First-principles data

Calculations on Pt₅Si₂ (platinum silicide) (C2/c) with r2SCAN yield a ρ_calc of 16.19 g cm⁻³, a cohesive energy of the solid of 5.94 eV atom⁻¹ and an electronic density of states at the Fermi level N(E_F) of 0.33 per eV per atom.